Calculated properties

compound	symmetry	functional	directionally averaged hole effective mass (harmonic mean) [m₀]
Ca1 O1 S3 Y2	Cm	r2SCAN+D3(BJ)-ATM	1.043
Cd1 Se2 Te3 Zn4	R3m	rMS-RPBEl	0.215